First-principles data

When SiMe3Cl adsorbed on hydroxylated monoclinic ZrO2(001), with 7.5 bridging OH per nm² (coverage 0.93 per nm², intact) is calculated with r2SCAN+rVV10 (remark: at best metastable, as a reacted form is lower in r2SCAN+rVV10), the shortest bond from adsorbate Cl to surface Zr is 3.20 angstrom, the shortest H-bond distance r(H···Cl), surface O-H donor is 2.52 angstrom and the largest change in Si-Cl bond length on adsorption is 0.043 angstrom.